| crystal | space group | case | method | smallest-magnitude principal component of the carbon-13 HFC tensor [MHz] | A(¹³C) principal value (second largest in magnitude) [MHz] | principal ¹³C hyperfine coupling constant of largest magnitude [MHz] | core contribution to A_iso(¹³C) [MHz] |
|---|---|---|---|---|---|---|---|
| cubic C | Fd-3m, no. 227 | molybdenum substitutional (Mo_{C}), charge 0, spin 1, about Td symmetry, nucleus: C with 4 C at 1.54 Å, 3.57 Å from the atom with the most spin, mean of 6 alike | HSE06 | -0.41 | -0.42 | 0.93 | -0.01 |